Simulation summary

Cs3TaTe4 (space group Pnma), (210) surface; r²SCAN+rVV10; surface energy: 0.2 J/m²